Simulation summary

Within DFT-r2SCAN, the (0 0 1) face of Cd$_2$Ge$_2$AsP$_3$ (space group C2, no. 5) is found to have an E$_{surf}$ of 0.8 J/m2.